According to r²SCAN on r²SCAN+rVV10 geometries, an O atom (bonded to Ru; accepting an H bond from O; one of 2 alike) of intact adsorbed RuO4 on hydroxyl-covered monoclinic ZrO2(-111) with a bridging OH density of 4.5 × 10¹⁴ cm⁻² (θ = 0.75 nm⁻²) (remark: a bond of the surface opens) has a Bader effective charge of oxygen in the ground state of -0.61 e and a highest minus lowest initial-state O 1s core-level shift (CLS) among like atoms of 0.21 eV.
According to PBEsol + non-self-consistent spin-orbit coupling on rescaled r²SCAN geometries, a free-standing 0.41 nm thick (11-20) film of Ru (P63/mmc) (3 atomic layers, 300 K, current along [1-100]) (remark: not checked against measurements; functionals differ widely on its moments) has a ballistic conductance per unit width at E − EF = -0.2 eV of 3.12 G₀/nm, a ballistic conductance per unit width at E − EF = -0.1 eV of 4.32 G₀/nm, a ballistic conductance per unit width at E − EF = +0.1 eV of 6.06 G₀/nm and a ballistic conductance per unit width at E − EF = +0.2 eV of 6.94 G₀/nm.
According to rev-vdW-DF2, HfN(100) slab with Hf/N termination and an adsorbed layer of Hf atoms (cell cross-section 1.03 nm^2) (remark: lies above a mixture of thinner and denser layers in rev-vdW-DF2; the program warned about an electronic state) has a WF at 10.7 per nm² of 4.14 eV and an average net Bader charge on each adsorbate at 10.7 nm^-2 of 0.19 e.
According to harmonic transition-state theory on optB88-vdW//rev-vdW-DF2, RhCl2* dissociation to RhCl* + Cl* on Si/Rh(111) with 15.9 Si atoms/nm² (cell cross-section 1.01 nm^2) (remark: the same calculation in rev-vdW-DF2 missed its lab check on clean surfaces' barriers) has a log10 of the reverse reaction rate per site in s⁻¹ at unit coverages and 300 °C of 9.9.
According to DFT (r2SCAN), an O atom (bonded to 1 In, 1 Ga and 1 Zn; to 2 In and 1 Ga without the defect; 2.52 Å from the defect) at an O vacancy (charge +2; the missing O was bonded to 1 In and 3 Zn; nearest metals Zn at 1.9 Å, Zn at 2.1 Å, In at 2.6 Å, Zn at 2.9 Å and Ga at 3.3 Å) in a-InGaZnO4 (cooling rate 270 K/ps) (remark: not checked against measurements; a learned potential made the glass; includes a lasting rearrangement of the glass; without the cell's charged background, about 0.2 eV higher per unit of positive charge; with the core hole its sign may differ) has an O 1s XPS binding energy shift (initial-state approximation) referenced to the mean of all O sites in the defect-free film of -0.04 eV and an initial-state contribution to the O 1s binding energy shift, referenced to the same atom with no defect present of -0.26 eV.
According to DFT (r2SCAN), a Zn atom (neighbours O at 1.93, 2.02, 2.02 and 2.03 Å; nearest metal Zn at 2.93 Å; 3.92 Å from the defect) at interstitial H (charge +1; as a hydroxyl; nearest metals Zn at 2.3 Å, In at 2.5 Å, Zn at 2.6 Å, In at 2.7 Å and Zn at 3.2 Å) in amorphous 1:1:2 indium-gallium-zinc oxide (remark: not checked against measurements; a learned potential made the glass; without the cell's charged background, about 0.2 eV higher per unit of positive charge; with the core hole its sign may differ) has a Zn 1s XPS binding energy shift (initial-state approximation) referenced to the mean of all Zn sites in the defect-free film of -0.10 eV and an initial-state contribution to the Zn 1s binding energy shift, referenced to the same atom with no defect present of -0.57 eV.
At the r²SCAN+rVV10 on r²SCAN geometries level, an extra Sr atom in hydrogenated amorphous silicon nitride (SiN:H) with 20% H (mean over cells' lowest sites) (remark: not checked against measurements; the glass is a bond-switching model; the guest binds to a flaw of the glass in some cells; a charge between them is left out, as it didn't stay on the guest) shows an ε(+2/0) − Ev of 1.69 eV.
According to r²SCAN+rVV10//rev-vdW-DF2, the dissociation of cyclo[C(CH3)(SiH)CHCHCHCH]* into cyclo[C(CH3)(Si)CHCHCHCH]* and H* on the Si-terminated PtSi(011) surface (axes b < a < c) (remark: not checked against measurements) has a ΔE_rxn (species adsorbed separately) of -0.36 eV.
According to HSE06 + Boltzmann transport with a constant mean free path, full-Heusler ScNi2Sn (r2SCAN lattice parameters and atomic positions) (remark: not checked against measurements) has a transverse Lorentz-force magnetoresistance Δρ/ρ (mean over three axes, B × MFP = 100 T nm) of 0.91 %, a transverse Lorentz-force magnetoresistance Δρ/ρ (mean over three axes, B × MFP = 1000 T nm) of 29 %, an orbital LMR at B × MFP = 100 T nm (mean of three axes) of 0.62 % and an orbital LMR at B × MFP = 1000 T nm (mean of three axes) of 19 %.
According to r²SCAN+rVV10, Sc-doped m-Hf0.5Zr0.5O2 (P21/c), 6.25 cat% Sc, with 1.56% compensating O vacancies (epitaxially strained to the (111) plane of the polar phase at 0% biaxial strain, in its own lowest-energy orientation, single Hf15Zr15Sc2O63 SQS) (remark: not checked against measurements; the monoclinic phase is strongly distorted) has a calculated band gap Eg (counting any defect levels) of 4.21 eV.
At the optB88-vdW//rev-vdW-DF2 level, H2O(a) → OH(a) + H(a) on Si-terminated t-MoSi2(112) predosed to a coverage of 14.5 O atoms/nm² (cell cross-section 1.24 nm^2) (remark: the same calculation in rev-vdW-DF2 missed its lab check on clean surfaces' barriers; the layer has a lower arrangement that the search missed; the barrier may be too high, as the path starts above the reactants' lowest state; the surface itself rearranges; the layer rearranges into a higher form than its reference, and a lower one may exist; may include a further rebuilding of the surface) shows a change in apparent activation energy relative to the clean surface, both measured from the gas phase of 0.19 eV.
At the DFT (r2SCAN) level, an In atom (bonded to 6 O; to 5 O without the defect; 2.70 Å from the defect) at interstitial H (charge +1; as a hydroxyl; nearest metals Ga at 2.4 Å, Zn at 2.6 Å, In at 2.7 Å, Ga at 2.8 Å and In at 2.9 Å) in amorphous In-Ga-Zn oxide (In:Ga:Zn = 2:2:1) (remark: not checked against measurements; a learned potential made the glass; without the cell's charged background, about 0.2 eV higher per unit of positive charge; with the core hole its sign may differ) shows an In 1s XPS binding energy shift (initial-state approximation) referenced to the mean of all In sites in the defect-free film of 0.09 eV and an initial-state contribution to the In 1s binding energy shift, referenced to the same atom with no defect present of 0.31 eV.
According to ωB97M-V/SMD//B3LYP-D4, the third transition state in the aqueous cleavage of the Si-O bond of Si(OH)F2-OSiH3 (a cluster model of SiO2) by F⁻ with NH4⁺ (3 further explicit waters, etchant at 1 mol/L, its parts already together, associative path; at this point: 3 H transfers) has a Wiberg bond index (WBI) for the Si-O bond to the departing group of 0.47, an IAO charge on the central Si atom of 1.91 e and a charge of the departing O atom in the intrinsic atomic orbital basis of -0.99 e.
According to RPBE, pseudomorphic W on V(110) (remark: the same calculation in r2SCAN+rVV10 missed its lab check on wetting) has a differential formation energy per atom of monolayer 1, unstrained bulk metal reference (wetting if negative) of 0.17 eV, a layer 2 addition energy per atom, relative to the equilibrium bulk metal of 0.27 eV, a layer 3 addition energy per atom, relative to the equilibrium bulk metal of 0.23 eV, an energy per unit area to cover the bare substrate with one monolayer taken from the bulk metal of 0.43 J/m^2, a first-layer binding energy per atom with respect to isolated gas-phase atoms (positive if bound) of 7.48 eV and a first-monolayer subsurface energy relative to the surface overlayer, per atom (negative if burial is favoured) of -0.08 eV.
At the ωB97M-V//ωB97X-D3(BJ) level, gaseous SbMe3 (name: trimethylantimony) (remark: not checked against measurements) shows an IP_vert of 8.37 eV and an adiabatic ionization energy of 7.86 eV.
At the r²SCAN+rVV10 level, 6L WS2 (AbA/BcB/CaC/AbA/BcB/CaC) (anion positions in capital letters, lowest atomic plane first) (remark: not checked against measurements) shows an average electrostatic potential at the atoms of layer 2 relative to those of layer 1 (layers numbered from the bottom) of -46.4 mV, a sheet density of electrons donated by layer 1 to layer 2 above of 1.64 ×10¹² cm⁻², an average electrostatic potential at the atoms of layer 3 relative to those of layer 2 (layers numbered from the bottom) of -54.9 mV, a sheet density of electrons donated by layer 2 to layer 3 above of 1.69 ×10¹² cm⁻², an average electrostatic potential at the atoms of layer 4 relative to those of layer 3 (layers numbered from the bottom) of -55.3 mV and a sheet density of electrons donated by layer 3 to layer 4 above of 1.70 ×10¹² cm⁻².
At the DD-PBE0 level, oxygen vacancy in amorphous In–Zn–O (In:Zn = 1:2) (156-atom cell, configuration 7, Fermi energy at the conduction band edge, ½O2 reference) (remark: a learned potential made the glass; not checked against measurements; corrected for the glass's own relaxation) shows a formation energy of the most favorable site in the +2 charge state of 1.99 eV and a formation energy of the most favorable site in the 0 charge state of 2.71 eV.
According to HSE06-D3(BJ)//r²SCAN+rVV10, the reaction O-H* + MoO2Cl2 → O-MoO2Cl* + HCl at a full inhibitor layer of ethanol (bound by EtOH + OH* → C2H5O* + H2O; 4.1 per nm²), less one molecule per cell, on non-crystalline TiO2 with 4.1 surface OH groups per square nanometer (simulation cell cross-section 1.46 nm²) (remark: not checked against measurements; one patch of a glass that a learned potential made) has an E(separated products) − E(separated reactants) of 0.18 eV.
At the r²SCAN+rVV10 level, one HCl molecule in Si36O75H6 model of amorphous SiO2 with a 1:6 OH-to-Si ratio (energetically preferred site in one glass model, centered 2.79 Å from the nearest atom of the unperturbed network, closest approach H–O at 1.69 Å, guest at rest) (remark: the glass is a bond-switching model) shows a net charge of the molecule from Bader analysis of -0.02 e, a bond length r of the molecule of 1.318 Å, a greatest distance moved by any atom of the glass of 0.66 Å and a glass strain energy of 0.08 eV.
At the PBEsol on HSE06 geometries level, an O vacancy (charge 0; 4.2 Å into the amorphous HfO2 from the interface; nearest its centre are Hf at 2.0 Å, Hf at 2.1 Å and Hf at 2.3 Å) in a stack of HfO2/Si(001) (remark: atoms' shifts narrowly missed their lab check; one small model of the interface) shows a change in initial-state O 1s binding energy caused by the defect at one atom 3.5 Å from its centre of -0.05 eV, a change in initial-state O 1s binding energy caused by the defect at one atom 3.7 Å from its centre of 0.01 eV and a change in initial-state O 1s binding energy caused by the defect at one atom 3.9 Å from its centre of 0.07 eV.
At the scalar-relativistic LDA level, a neutral V atom interacting with a neutral Lu atom in vacuum (most stable electronic state found, E = 0 for the dissociated atoms) (remark: not checked against measurements) shows a pair potential V(r) at r = 0.7 Å of 613.5 eV, a pair potential V(r) at r = 0.8 Å of 348.8 eV, a pair potential V(r) at r = 0.9 Å of 201.2 eV, a pair potential V(r) at r = 1 Å of 119.0 eV, a pair potential V(r) at r = 1.1 Å of 71.87 eV and a pair potential V(r) at r = 1.2 Å of 43.53 eV.
According to RPBE-D3//r²SCAN+rVV10, HBr on the clean rutile SnO2(110) surface (coverage 0.78 per nm², reacted: split into Br (on Sn) and H (on O), 1 Br-H bond opened) (remark: not checked against measurements; depends on the slab's thickness) has an E_ads for reactive adsorption from the gas phase (negative if exothermic) of -2.19 eV.
According to r²SCAN+rVV10, the reaction O-H* + AlMe2Cl → O-AlMeCl* + CH4 (first ligand exchange) on hydroxylated (001) surface of monoclinic HfO2, bearing 7.6 bridging OH groups per square nanometre (periodic surface cell, 1.06 nm²) (remark: not checked against measurements) has an adsorption energy before reaction (negative if bound) of -2.28 eV, an E(separated products) − E(separated reactants) of -3.90 eV, a ΔE_rxn from the separated reactants to the adsorbed products, prior to desorption of -4.18 eV and an energy of desorption of the gaseous product of 0.28 eV.
At the PBEsol on HSE06 geometries level, a regular As-As bond with added H (charge +1; 1.4 Å into the In0.5Ga0.5As from the interface; nearest its centre are H at 0.6 Å, As at 1.9 Å and As at 2.3 Å) in a stack of Al2O3 film on the As-terminated In0.5Ga0.5As(001) substrate (remark: atoms' shifts narrowly missed their lab check; one small model of the interface; the alloy is an ordered stand-in) shows a change in initial-state O 1s binding energy caused by the defect at one atom 4.1 Å from its centre of 0.15 eV, a change in initial-state O 1s binding energy caused by the defect at one atom 4.3 Å from its centre of 0.22 eV, a change in initial-state O 1s binding energy caused by the defect at one atom 4.7 Å from its centre of 0.20 eV, a change in initial-state As 3d binding energy caused by the defect at one atom 4.8 Å from its centre of 0.91 eV, a change in initial-state Al 2p binding energy caused by the defect at one atom 5.2 Å from its centre of 0.16 eV and a change in initial-state Al 2p binding energy caused by the defect at one atom 6.0 Å from its centre of 0.27 eV.